DFT results

DFT-r2SCAN gives Sn2Pb3Si3 (Cmm2, no. 35) (-1% biaxial strain in the (001) plane) (remark: without LO-TO splitting) a highest optical phonon frequency at Γ of 376 cm-1.

DFT-r2SCAN gives TiNbGe4 (F222, no. 22) a formation enthalpy of -0.36 eV atom⁻¹.

DFT-r2SCAN predicts that Ag3LiS2 (R-3m, no. 166) (remark: doubtful: it relaxed to a cell whose proportions differ from the given one's by over 8%) has an elastic tensor component C44 of 1.65 GPa.

DFT (LDA) gives CuIn (P6/mmm, no. 191) a D(E) averaged from about 0.2 eV below to about 0.2 eV above EF of 0.340 states/eV per atom.